a free-standing (001) film of 6 cation layers cut from polar orthorhombic (Pca21) Hf0.5Zr0.5O2, polar axis c, Hf and Zr in alternate planes, with 3 H2O taken up on each face per 26 Å² cell, faces named by its polarization as cut by r2SCAN+rVV10 (remark: not checked against measurements; the film left that phase as it relaxed, and what it became depends on the search; some molecules are loosely bound and turn easily; sensitive to the arrangement of H) -> vacuum level at the polarization's positive face minus that at its negative face 0.30 eV
a free-standing (011) film of 8 cation layers cut from polar orthorhombic (Pca21) HfO2, polar axis c, with 3 × (O replaced by NH) on each face per 37 Å² cell by LDA on r2SCAN+rVV10 geometries (remark: not checked against measurements; sensitive to the arrangement of H) -> vacuum level at the polarization's positive face minus that at its negative face -1.19 eV
a free-standing (011) film of 8 cation layers cut from polar orthorhombic (Pca21) ZrO2, polar axis c, with 3 HCl taken up on each face per 38 Å² cell by r2SCAN+rVV10 (remark: not checked against measurements; it may have no barrier to the lower form; some molecules are loosely bound and turn easily; sensitive to the arrangement of H; only metastable) -> vacuum level at the polarization's positive face minus that at its negative face -1.16 eV